DFT results

Q: What does r2SCAN+rVV10 give for the reaction O-H* + Ru(EtCp)2 → O-Ru(EtCp)* + EtCpH (Ru(EtCp)2 = bis(ethylcyclopentadienyl)ruthenium) at a full inhibitor layer of methanesulfonic acid (bound by MeSO3H + OH* → CH3SO3* + H2O; 3.4 per nm²) on amorphous SiO2 with 4.1 OH per nm² (1.45 nm² cell) (remark: a spectator ligand has slipped on or left its metal; one patch of a glass that a learned potential made; the slab has a lower form)?
A: The Bader charge on the reacting O atom in the transition state is -1.46 e, the Bader charge on the reacting H atom in the transition state is 0.29 e, the Bader charge on the reacting Ru atom in the transition state is 0.61 e and the Bader charge on the reacting C atom in the transition state is -0.08 e.

Q: What does PBE0-D3(BJ)/SMD//B3LYP-D4 give for Si–N bond cleavage by aqueous H2F3⁻ in the silicon nitride cluster model Si(OH)3-NHSiH3 (3 further explicit waters, etchant at 1 mol/L, associative path) (remark: this method missed its lab check; the change with temperature is unreliable; ωB97M-V's Si-N barriers are far below those from measured etch rates)?
A: The decadic logarithm of the Eyring–Polanyi rate per bond in s⁻¹ at 80 °C with etchant at 1 mol dm⁻³ is 2.8.